Simulation summary

Compound & Symmetry & Case & Theory & Remark & Result \\
\hline
Pd3In & Pm-3m & (111) surface, 4.5 Å film & r2SCAN & - & workfunction 4.83 eV \\
HfZr$_{2}$TiO$_{8}$ & I$\bar{4}$ & substitutional indium impurity at the titanium site, sublattice concentration 1/4 & PBEsol & doubtful: the moment doesn't fit the electron count, so bands are partly filled on this k-mesh & net spin magnetization integrated over the cell 0.793 μ_B; highest spin magnetic moment among all atomic sites 0.045 μ_B \\
PtNiGeSi & Pmn2$_{1}$ & - & PBEsol & - & incompressibility 170 GPa \\
Pd$_{2}$AgSn$_{2}$ & P3m1 & neutral tin-on-palladium antisite (next to 3 Ag, 3 Pd and 5 Sn), vs. pure elements, 30 atoms/cell & rSCAN & doubtful: it includes the strain energy of another functional's geometry & energy of formation 2.85 eV \\